{"formula": "aluminum nitride", "case": "Sr on the Al site, charge +1, spin 1, about Cs symmetry, nucleus: Al with 4 N at 1.85 to 1.90 Å, 1.9 Å from the atom with the most spin, mean of 4 alike", "xc": "DD-PBE0 on HSE06 geometries", "quadrupole coupling eQVzz/h of ²⁷Al [MHz]": 6.54, "net spin on the atom (in its Voronoi cell) [electrons]": -0.005}